Calculated properties

Task: estimate the r2SCAN + defect scattering theory result for a Se substitutional in Ir (Fm-3m).
Answer: Δρ_0/c in the dilute limit 5.18 μΩ cm per at.%

Q: What does PBEsol + defect scattering theory give for Co on Al's site in Al3Nb (I4/mmm) (the 4d Al site, D022 structure) (remark: not checked against measurements; only the initial slope, as a whole at.% may add far less; the functionals differ widely)?
A: The isotropic average of the dilute-limit defect resistivity per at.% is 199 μΩ cm per at.%.